Calculated properties

Formula & Space group & Theory & Density [g/cm³] & Energy above competing phases [meV/atom] & Cohesive energy [eV/atom] \\
\hline
Cl1 I1 Nb1 S2 & C2/m, no. 12 & r2SCAN+rVV10 & 4.16 & 116 & 4.05 \\